Computed values

wurtzite Al0.75Sc0.25N with In on 8.33% of the cation sites, stress-free, one quasi-random Al32Sc12In4N48 cell by r²SCAN+rVV10 => mean Born effective charge of N (perpendicular to c) -2.72 e, mean Born effective charge of N (along c) -2.87 e
GaN (wurtzite), Ca content 8.33% and Zr content 8.33% of cation sites, (0001) film, +2% biaxial strain, one Ga₄₀Ca₄Zr₄N₄₈ SQS by r²SCAN+rVV10 => mean Born effective charge of N (perpendicular to c) -2.75 e, mean Born effective charge of N (along c) -2.91 e
GaN (wurtzite), Ca content 16.7% and Ta content 8.33% of cation sites, zero pressure, one Ga₃₆Ca₈Ta₄N₄₈ SQS by r²SCAN+rVV10 => mean Born effective charge of N (perpendicular to c) -2.71 e, mean Born effective charge of N (along c) -2.82 e
wurtzite Al0.67Sc0.33N with B on 16.7% of the cation sites, (0001) film at -3% biaxial strain, one quasi-random Al24Sc16B8N48 cell by r²SCAN+rVV10 => mean Born effective charge of N (perpendicular to c) -2.81 e, mean Born effective charge of N (along c) -2.83 e
AlN (wurtzite), Mg content 4.17% and V content 2.08% of cation sites, zero pressure, one Al₄₅Mg₂VN₄₈ SQS by r²SCAN+rVV10 => mean Born effective charge of N (perpendicular to c) -2.53 e, mean Born effective charge of N (along c) -2.70 e
hexagonal wurtzite Al₀.₆₇Sc₀.₃₃N with a cation-site Hf fraction of 4.17% and an anion-site C fraction of 4.17%, zero pressure, one Al₃₀Sc₁₆Hf₂C₂N₄₆ SQS by r²SCAN+rVV10 => mean Born effective charge of N (perpendicular to c) -2.82 e, mean Born effective charge of N (along c) -2.98 e, mean Born effective charge of C (perpendicular to c) -2.64 e, mean Born effective charge of C (along c) -3.71 e
AlN (wurtzite), Mg content 8.33% and Ti content 8.33% of cation sites, (0001) film, -1% biaxial strain, one Al₄₀Mg₄Ti₄N₄₈ SQS by r²SCAN+rVV10 => mean Born effective charge of N (perpendicular to c) -2.58 e, mean Born effective charge of N (along c) -2.77 e
wurtzite Ga0.75Sc0.25N with Y on 8.33% of the cation sites, stress-free, one quasi-random Ga32Sc12Y4N48 cell by r²SCAN+rVV10 => mean Born effective charge of N (perpendicular to c) -2.84 e, mean Born effective charge of N (along c) -2.99 e